{"compound": "Ta₄Ru₅Zn(110)", "space_group": "#123", "system": "film thickness 8.9 Å", "method": "vdW-DF3-opt1", "remark": "doubtful", "electronic density of states near the Fermi level (within about 0.2 eV) [states/eV per atom]": 0.606}